Compound  System  Method  Remark  Result
amorphous InGaO_x (In/Ga = 3/1)  In atom (bonded to 5 O and 1 H; to 5 O without the defect; 2.09 Å from the defect) at an O vacancy holding one H (charge +1; as H on metal; the missing O was bonded to 4 In; nearest metals In at 2.1 Å, In at 2.2 Å, In at 2.3 Å, In at 3.0 Å and Ga at 3.3 Å)  r2SCAN  such values missed their lab check, which had only other elements; a learned potential made the glass  ¹¹⁵In C_Q 100 MHz; EFG tensor asymmetry 0.55
the gas-phase dissociative ionization e⁻ + Sb(NMe2) → Sb + NMe2⁺ + 2 e⁻  -  B2GP-PLYP-D3(BJ)//ωB97X-D3(BJ)  not checked against measurements; a ground state's spin is unsure; the ion is taken intact, though it has a lower isomer  thermochemical threshold at 0 K 10.71 eV
HfH + Cl⁺ + 2e⁻ channel in the electron ionization of gas-phase HfHCl  -  ωB97M-V//ωB97X-D3(BJ)  not checked against measurements; spin-contaminated  thermochemical threshold at 0 K 18.18 eV
perovskite SrTiO3:Hf (1 Hf_Ti per 4 f.u.)  P1 phase, epitaxially strained in the (111) plane to match SrRuO3  PBEsol  not checked against measurements; for one orientation of the dopants  lowest optical phonon frequency ω(Γ) for the 20-atom cell with no LO-TO correction 44 cm-1; frequency of the highest zone-center optical mode (20 atoms per cell, no LO/TO splitting) 842 cm-1